| Formula | Symmetry | Functional | Result |
|---|---|---|---|
| LiLaV2O7 | I-4m2 | r²SCAN | calculated density 4.630 g/cc; average nearest-neighbor distance 1.906 Å; unit-cell parameter a 3.670 Å; lattice parameter c 19.16 Å; mean distance d_avg of the 5 nearest atoms from the V site 1.826 Å |
| AgGa4 | P-6m2 | SevenNet-l3i5 (machine-learned potential) | mean atomic volume 19 Å³/atom |